Calculated properties

- ordered VW0.5Mo0.5Te4 [P3m1], neutral vacancy on the tellurium sublattice (site 7 of 8), calculated in a cell of 48 atoms: DFT (LDA) (remark: doubtful: the moment doesn't fit the electron count, so bands are partly filled on this k-mesh) net spin moment of the cell 3.018 μB, largest spin moment on one atom 0.600 μB
- LiFeO3 [P1], neutral vacancy on the lithium sublattice (site 2 of 2), calculated in a cell of 30 atoms: DFT (r2SCAN) (remark: not the ground state) net spin moment of the cell 17 μB, largest spin moment on one atom 2.340 μB